Within r2SCAN, HfTiAuIn (space group #99) is found to have a states at the Fermi level of 0.71 per eV per atom.

AlB2-type lutetium diboride was studied in r2SCAN, where its states at the Fermi level equals 0.26 per eV per atom.

Within r2SCAN, YTaFe2 (space group #123) is found to have a states at the Fermi level of 0.88 per eV per atom.

CoAl5 (space group #51) was studied in r2SCAN, where its states at the Fermi level equals 0.28 per eV per atom.

MgGaTe3 (space group #11) was studied in r²SCAN+rVV10, where its states at the Fermi level equals 0.16 per eV per atom.

ScMgHf2N (space group #123) was studied in r2SCAN, where its states at the Fermi level equals 0.45 per eV per atom.

Within r2SCAN, LaRhSn (space group #189) is found to have a states at the Fermi level of 0.83 per eV per atom.

BaAl3 (space group #51) was studied in r2SCAN, where its states at the Fermi level equals 0.29 per eV per atom.

Y3Au (space group #63) was studied in r2SCAN, where its states at the Fermi level equals 0.85 per eV per atom.

Within r2SCAN, SmAu2Si2 (space group #139) is found to have a states at the Fermi level of 0.24 per eV per atom.

Sr2MgCu3Sb4 (space group #115) was studied in r2SCAN, where its states at the Fermi level equals 0.092 per eV per atom.

Within r2SCAN, MgTi4Rh5 (space group #123) is found to have a states at the Fermi level of 0.86 per eV per atom.

Within r2SCAN, Mn6Ga5 (space group #194) is found to have a states at the Fermi level of 0.48 per eV per atom.

YZrNi4Ga2 (space group #187) was studied in r2SCAN, where its states at the Fermi level equals 0.68 per eV per atom.

Ti6Ni5Ru (space group #12) was studied in r2SCAN, where its states at the Fermi level equals 0.73 per eV per atom.

Within r2SCAN, ScHfSn4 (space group Amm2) is found to have a states at the Fermi level of 0.33 per eV per atom.

Y3Ni2Ge2 (space group #71) was studied in r2SCAN, where its states at the Fermi level equals 0.68 per eV per atom.

YAg2Zn (space group #63) was studied in r2SCAN, where its states at the Fermi level equals 0.61 per eV per atom.

Mg30AlVO32 (space group P4/mmm) was studied in r²SCAN+U, where its states at the Fermi level equals 0.026 per eV per atom.

Within r2SCAN, ScCoSi2 (space group Cmcm) is found to have a states at the Fermi level of 0.23 per eV per atom.

Sc3RuRh2Ge3 (space group #38) was studied in r2SCAN, where its states at the Fermi level equals 0.36 per eV per atom.

NbWIr2 (space group Pmmm) was studied in r2SCAN, where its states at the Fermi level equals 0.64 per eV per atom.

Within r2SCAN, Y3IrGe3 (space group C2/m) is found to have a states at the Fermi level of 0.52 per eV per atom.

Within r2SCAN, Ti4IrAg (space group #123) is found to have a states at the Fermi level of 0.51 per eV per atom.

YNi2Sb2 (space group #129) was studied in r2SCAN, where its states at the Fermi level equals 0.39 per eV per atom.

Within r2SCAN, Dy5Au2Sb (space group #140) is found to have a states at the Fermi level of 0.76 per eV per atom.

MgRh5 (space group #65) was studied in r2SCAN, where its states at the Fermi level equals 1.23 per eV per atom.

MgRuSn2 (space group #63) was studied in r2SCAN, where its states at the Fermi level equals 0.24 per eV per atom.

Within r2SCAN, Y6As3PSe2 (space group #12) is found to have a states at the Fermi level of 0.27 per eV per atom.

michenerite (BiPdTe) was studied in r²SCAN+rVV10, where its states at the Fermi level equals 0.46 per eV per atom.

Within r2SCAN, Sc6P5Se (space group #12) is found to have a states at the Fermi level of 0.17 per eV per atom.

Within r2SCAN, Zr3Ni2CuAl3 (space group #189) is found to have a states at the Fermi level of 0.46 per eV per atom.